When mercuric tungstate (HgWO4) (C2/c) (600 K) is calculated with DFT (r2SCAN), the lattice thermal conductivity within one 100 nm grain (a) is 1.9 W/(m K), the lattice thermal conductivity within one 100 nm grain (b) is 0.81 W/(m K) and the lattice thermal conductivity within one 100 nm grain (c) is 1.7 W/(m K). When AgScSe2 (P-3m1) is calculated with HSE06 with spin–orbit coupling, the undoped conductivity over relaxation time (a, 900 K) is 0.0018 ×10¹⁸ per Ω m s and the undoped conductivity over relaxation time (c, 900 K) is 0.00092 ×10¹⁸ per Ω m s. When YMoN3 (Cmcm) (at 600 K) is calculated with DFT (r2SCAN), the median free path (heat carriers) is 18 nm, the median speed (heat carriers) is 3.4 km/s and the median lifetime (heat carriers) is 4.8 ps. We ran DFT (r2SCAN) on SrNb6O16 (Amm2) (remark: signs depend on the cell's orientation) and found that its second-harmonic coefficient (d31) is 2.14 pm/V, its second-harmonic coefficient (d32) is 0.97 pm/V and its second-harmonic coefficient (d33) is -0.29 pm/V. We ran r2SCAN+rVV10 on BiTeSe (C2/m) and found that its nearest neighbours (Bi–Se) is 2.68 Å and its nearest neighbours (Te–Te) is 2.75 Å. When holes in CdInAsS (R3m) is calculated with HSE06 with spin–orbit coupling, the Seebeck coefficient at 900 K (doping 1e+18 per cm³) is 534 μV/K, the Seebeck coefficient at 900 K (doping 1e+19 per cm³) is 386 μV/K, the Seebeck coefficient at 900 K (doping 1e+20 per cm³) is 212 μV/K and the Seebeck coefficient at 900 K (doping 1e+21 per cm³) is 90 μV/K. When ilmenite-type NiMnO3 (R-3) is calculated with r2SCAN+U, the mean phonon frequency (Ni) is 229 cm-1, the mean phonon frequency (Mn) is 349 cm-1 and the mean phonon frequency (O) is 494 cm-1. When PrBi2O4I (P4/mmm) (at 300 K) is calculated with DFT (r2SCAN), the cubic forces at classical thermal displacements percent of harmonic is 16, the four phonon percent of heat carrying phonons scattering is 17 and the tunnelling percent of conductivity is 4.